Compound; Symmetry; Theory; Result
rubidium polyphosphate; P2₁/c, monoclinic; HSE06; "complexity factor of the holes in HSE06 1.0; hole mass in HSE06, in the lightest direction 8.59 mₑ; hole mass in HSE06, in the heaviest direction 49.78 mₑ; least vertical distance from the holes' band to the next, near its edge, in HSE06 0.00 eV; assured complexity factor of the holes in HSE06 1.0; assured density-of-states mass of the holes in HSE06 9.60 mₑ"
cupric molybdate-III; -; HSE06; calculated band gap 3.3 eV